Computed values

Calculations on the etch step (*O)3SiF + H2O(g) → (*O)2SiF(OH) + *OH (H2O breaking the Si-O back bond) on α-cristobalite SiO2(101) with 4.9 NH2 per nm² (1.63 nm² cell) with r2SCAN+rVV10 (remark: the surface is metastable, as it has a lower form; charges from the smooth valence density) yield a net Bader charge on the atoms originating from the gas at the transition state of -0.12 e and an overall Bader (AIM) charge on the atoms of gas-phase origin with the products adsorbed on the surface of -0.14 e. Calculations on the etch step ClF3(g) → ClF (on 1 As) + 2 F (each on 1 Ga) (ClF3 breaking its Cl-F bond) on pristine GaAs(110) (supercell cross-section 1.35 nm²) with r2SCAN+rVV10 (remark: a lower product lies off this path; charges from the smooth valence density) yield an overall Bader (AIM) charge on the atoms of gas-phase origin with the products adsorbed on the surface of -1.39 e. With r2SCAN+rVV10, we obtain for the etch step Br2(g) → Br (on 1 O) + Br (on 2 In) (Br2 breaking its Br-Br bond) on bare bixbyite In2O3(111) (1.78 nm² cell) (remark: charges from the smooth valence density) a net Bader charge on the atoms originating from the gas at the transition state of -0.28 e and an overall Bader (AIM) charge on the atoms of gas-phase origin with the products adsorbed on the surface of -0.33 e. Calculations on the reaction In(CH3)3(g) → In(CH3)2* + CH3* (dissociative adsorption; In(CH3)2 goes to the P atom and CH3 to the Ga atom) at two bonded surface atoms (bare Ga and bare P) on clean (110) surface of GaP (slab area 1.25 nm² per cell) with r2SCAN+rVV10 (remark: charges from the smooth valence density) yield a Bader charge summed over the atoms from the gas phase, adsorbed products of 0.06 e. Calculations on the reaction AsH3(g) → AsH2* + H* (dissociative adsorption; AsH2 goes to the In atom and H to the P atom) at two top atoms that face each other across a trough (bare In and bare P) on clean (110) surface of InP (slab area 1.47 nm² per cell) with r2SCAN+rVV10 (remark: charges from the smooth valence density) yield a net Bader charge on the gas-derived atoms at the transition state of -0.08 e and a Bader charge summed over the atoms from the gas phase, adsorbed products of -0.70 e.